[r²SCAN] Rb4TlF5 (I4, #79): DOS effective mass md* of the conduction band = 1.8 m₀, effective density of states in the conduction band at 300 K = 6.2e+19 cm⁻³, ΔE to next CB = 0.70 eV, mh* = 2.0 m₀, valence band DOS mass = 5.9 m₀, hole effective density of states (Nv) at 300 K = 3.6e+20 cm⁻³
[r²SCAN+rVV10] Ru(SO4)2 (C2/m, #12): elastic stiffness C44 = 10.7 GPa, elastic stiffness C55 = 22.8 GPa, elastic stiffness C66 = 9.3 GPa, elastic stiffness C15 = -5.2 GPa, elastic stiffness C25 = -2.6 GPa, elastic stiffness C35 = -15.2 GPa
[r²SCAN] VW2 (Fmmm, #69): DOS at the Fermi level (SOC included) = 0.55 per eV per atom, SOC-corrected cohesive energy = 6.67 eV per atom
[r²SCAN] PdCuGe (C2/m, #12): volume per atom = 14 Å³ per atom
[r²SCAN+rVV10] C12H14N2OS (P-1, #2): electron mass 18° off the [110] direction = 7.1 m₀, electron mass 19° off the [1−1−1] direction = 13 m₀, electron mass 10° off the [101] direction = 19 m₀
[r²SCAN] δ-YH2 (Fm-3m, #225) (remark: metallic, and in good metals electrons carry most of the heat): electronic heat conductivity λe at 300 K by the Wiedemann–Franz–Lorenz law = 46 W/m·K, ratio of bulk to shear moduli (K/G) = 1.46, longitudinal elastic wave velocity (vl) = 6.16 km/s, sound velocity vT (shear mode) = 3.69 km/s, average acoustic velocity = 4.08 km/s, θD = 534 K, minimum phonon thermal conductivity = 1.5 W/m·K; vs experiment: Debye temperature 537 K
[r²SCAN+rVV10] C6H6Br2Cl2CuN4 (C2/c, #15): hole effective mass along a = 2.2 m₀, m*h,b = 15 m₀, m*h,∥c = 35 m₀
[r²SCAN] RhSbO4 (Pnc2, #30): computed Eg^dir (with SOC) = 1.24 eV
[r²SCAN] SrY2Ni9 (R-3m, #166) (remark: metallic, and in good metals electrons carry most of the heat): ratio of bulk to shear moduli (K/G) = 2.47, longitudinal elastic wave velocity (vl) = 5.12 km/s, sound velocity vT (shear mode) = 2.63 km/s, average acoustic velocity = 2.94 km/s, θD = 359 K, minimum phonon thermal conductivity = 0.97 W/m·K
[r²SCAN] AcPdP (P-6m2, #187): formation enthalpy = -1.4 eV per atom
[r²SCAN] RhZn13 (C2/m) (remark: metallic, and in good metals electrons carry most of the heat): ratio of bulk to shear moduli (K/G) = 2.30, longitudinal elastic wave velocity (vl) = 4.58 km/s, sound velocity vT (shear mode) = 2.40 km/s, average acoustic velocity = 2.68 km/s, θD = 330 K, minimum phonon thermal conductivity = 0.89 W/m·K
[r²SCAN+rVV10] Sr4Te3Se (P2/c): elastic stiffness C44 = 32.9 GPa, elastic stiffness C55 = 33.0 GPa, elastic stiffness C66 = 25.3 GPa, elastic stiffness C15 = -10.9 GPa, elastic stiffness C25 = 10.8 GPa, elastic stiffness C35 = 0.0 GPa
[r²SCAN] Y2Sc2O (P4/mmm, #123): Sc–O nearest-neighbor distance = 2.11 Å, Y–O nearest-neighbor distance = 2.54 Å, Y–Sc nearest-neighbor distance = 3.31 Å
[r²SCAN] FeRh6Ir5 (Immm, #71): Fe 3d orbital occupancy per atom = 6.4, barycentre of the filled part of the Fe 3d band referenced to the Fermi energy = -3.66 eV, Rh 4d orbital occupancy per atom = 8.2, barycentre of the filled part of the Rh 4d band referenced to the Fermi energy = -3.33 eV, Ir 5d orbital occupancy per atom = 7.8, barycentre of the filled part of the Ir 5d band referenced to the Fermi energy = -3.66 eV
[r²SCAN] Hf2Mn (C2/m, #12): first-neighbor distance r(Mn–Mn) = 2.72 Å, Hf–Mn nearest-neighbor distance = 2.81 Å
[r²SCAN] La4Si2O7S3 (I41/amd, #141): elastic stiffness C11 = 195 GPa, elastic stiffness C12 = 76.7 GPa, elastic stiffness C13 = 67.7 GPa, elastic stiffness C33 = 198 GPa, elastic stiffness C44 = 35.6 GPa, elastic stiffness C66 = 58.9 GPa
[r²SCAN] CaCd2 (Imma, #74): elastic stiffness C11 = 88.4 GPa, elastic stiffness C12 = 23.9 GPa, elastic stiffness C13 = 31.1 GPa, elastic stiffness C22 = 49.1 GPa, elastic stiffness C23 = 37.8 GPa, elastic stiffness C33 = 67.4 GPa
[r²SCAN+SOC] SrBiNpO6 (P-31c, #163): SOC-induced valence-band spin splitting = 0.00 meV, VB spin-splitting coefficient α = 0.00 eV Å, conduction-band spin splitting = 0.00 meV, SOC-induced spin-splitting parameter α (conduction band) = 0.00 eV Å
[r²SCAN] Ba2Cu2Te4O11Br2 (P-1, #2): E_hull = 0.0 meV atom⁻¹, atomization energy per atom = 4.13 eV per atom, mass density = 5.52 g/cc, formation enthalpy with spin-orbit coupling = -1.508 eV per atom
[r²SCAN] CeScS3 (Pnma, #62): bandgap pressure coefficient αP = -18.8 meV/GPa, computed volume deformation potential of the band gap aV = 1.43 eV, computed rate of change of the minimum vertical gap with the natural logarithm of volume = 1.10 eV, log-log slope of magnetic moment versus volume = 0.18, inverse volume compressibility = 76.3 GPa
[r²SCAN+rVV10] AuInSb2 (P2/m, #10): 400–700 nm absorption cross section per volume of a sphere in water in the small-particle limit = 9.2 μm²/μm³, 700–1350 nm absorption cross section per volume of a sphere in water in the small-particle limit = 2.2 μm²/μm³
[r²SCAN+rVV10] KTl2UTe4 (P2/m, #10): modulus of the U atomic spin moment with SO coupling = 1.89 μB, net spin magnetisation including spin-orbit coupling = 1.75 μB per formula unit
[r²SCAN+rVV10] RbK2SnSb3 (Cm, #8): imaginary part of the interband dielectric function at 3 eV = 15, imaginary part of the interband dielectric function at 5 eV = 6.0
[r²SCAN+rVV10] ZnSn2Se4 (C2, #5): formation enthalpy = -0.5 eV per atom
[r²SCAN] Sc6PtAs2S3 (C2/m, #12): modulus of elasticity in shear = 53.7 GPa, Young's modulus = 136 GPa, lateral contraction ratio ν = 0.26, mass density = 5.14 g/cc, inverse volume compressibility = 95.4 GPa, elastic anisotropy (universal index) = 0.62
[r²SCAN] LaAg2Sn (Fm-3m, #225): imaginary part of the interband dielectric function at 0.5 eV = 17, imaginary part of the interband dielectric function at 0.75 eV = 20, imaginary part of the interband dielectric function at 1 eV = 23, imaginary part of the interband dielectric function at 1.25 eV = 21, imaginary part of the interband dielectric function at 1.5 eV = 24, imaginary part of the interband dielectric function at 2 eV = 16
[r²SCAN+rVV10] C12H12AgCuN3O7 (P-1, #2): O 2p orbital occupancy per atom = 4.6, VBM-referenced center of mass of the occupied O 2p partial DOS = -4.19 eV, N 2p orbital occupancy per atom = 3.0, VBM-referenced center of mass of the occupied N 2p partial DOS = -5.33 eV, H 1s orbital occupancy per atom = 0.6, VBM-referenced center of mass of the occupied H 1s partial DOS = -5.19 eV
[r²SCAN] SrMgIn2Al (I-4m2, #119): DOS at EF = 0.23 per eV per atom
[r²SCAN] HfV6Ge6 (P6/mmm) (remark: metallic, and in good metals electrons carry most of the heat): ratio of bulk to shear moduli (K/G) = 1.42, longitudinal elastic wave velocity (vl) = 6.33 km/s, sound velocity vT (shear mode) = 3.82 km/s, average acoustic velocity = 4.22 km/s, θD = 512 K, minimum phonon thermal conductivity = 1.3 W/m·K
[r²SCAN] Sc4NCl6 (Pbam, #55): orbital-resolved DOS at EF for Sc 3d (eV⁻¹ per Sc atom) = 0.94, orbital-resolved DOS at EF for N 2p (eV⁻¹ per N atom) = 0.054, orbital-resolved DOS at EF for Cl 3p (eV⁻¹ per Cl atom) = 0.059
[r²SCAN] NbRhP2 (Pnma, #62): 450 nm reflectance = 48 %, 550 nm reflectance = 45 %, 633 nm reflectance = 44 %, 650 nm reflectance = 45 %
[r²SCAN] HfTa3Co2 (Fmm2, #42): modulus of elasticity in shear = 60.3 GPa, Young's modulus = 165 GPa, lateral contraction ratio ν = 0.37, mass density = 14.7 g/cc, inverse volume compressibility = 210 GPa, elastic anisotropy (universal index) = 0.54